Computed values

Within r2SCAN+rVV10, a surface W atom (bonded to 10 W, and to F and W of the adsorbate; level with the adsorbate-free surface's top heavy atom; one of 2 alike) beside the adsorbed product of the step WF6 → WF5* + F* on bare W(110) (coverage 0.88 per nm²) (remark: the product may have lower forms) is found to have a smallest bonded W–W distance of 2.68 Å, a d_max(W–W) of 3.39 Å, a substrate–adsorbate bond distance d(W–F) of 2.21 Å and a distance from W to the bonded W atom of the adsorbate of 2.65 Å.